Crystal & Space group & Case & Theory & Remark & Result \\
\hline
Pd-Au compound Pd4Au3 & No. 71 & (010) slab, 9.9 Å thick film & HSE & - & computed E_gap 0.00 eV \\
Hf3Zn2 & P4/mmm & (110) surface, 4.6 Å film & WC & doubtful: it includes the strain energy of another functional's geometry & E_surf 2.17 J/m² \\
rhenium dioxide trifluoride & No. 14 & W_{Re}, substitution level 1/8 & r2SCANh & doubtful & computed largest Eg near the Fermi energy 2.963 eV \\
magnesium yttrium tin nitride Mg2YSnN & No. 123 & - & BEEF-vdW & - & near-Fermi-level density of states (DOS, window half-width ≈ 0.4 eV) 0.102 states/eV per atom \\
Sc2Rh3Ga & P-3m1 & (10-10) surface, 11.4 Å film & vdW-DF2 & - & near-Fermi-level density of states (DOS, window half-width ≈ 0.2 eV) 0.475 states/eV per atom \\
Ta-Pt compound TaPt & No. 51 & (001) slab, 5.0 Å thick film & MVS & - & work function φ 4.19 eV \\
mercury zinc sulfide Hg4ZnS5 & No. 119 & (100) slab, 6.1 Å thick film & DFT-LDA & doubtful: it includes the strain energy of another functional's geometry & E_surf 0.51 J/m² \\
bismuth indate & No. 161 & Ga_{In}, substitution level 1/8 & r²SCAN & - & ΔE_sub -0.32 eV \\